First-principles data

- α-cristobalite SiO2(101) surface with 4.9 single silanol groups per nm², band of the bend of OH bonded to Hf and Si (one mode per cell) at the reacting site before the step O-HfI3* + H2O → O-HfI2(OH)* + HI (earlier: HfI4 binds at O-H and loses I as HI), computational cell 1.6 nm² in area: rev-vdW-DF2 (remark: such values missed their lab check in r2SCAN+rVV10) harmonic wavenumber 1136 cm^-1